Simulation summary

We ran MS-PBEl on Pt4Ni4Nb3Ta in Pmm2, #25 (remark: doubtful: it includes the strain energy of another functional's geometry) and found that its mixing energy relative to NbNiPt and TaNiPt in the Pmmn structure is 0.217 meV per atom.